Ca3 Ga9 Rh2 [Immm, #71]
functional: DFT (r2SCAN)
nearest-neighbour Ga–Ga distance: 2.55 Å
minimum Rh–Ga interatomic distance: 2.59 Å
minimum Ca–Ga interatomic distance: 3.07 Å

Cu1 Rb3 S2 [R3̄c, #167]
functional: r2SCAN+rVV10
minimum Cu–S interatomic distance: 2.12 Å
minimum Rb–S interatomic distance: 3.32 Å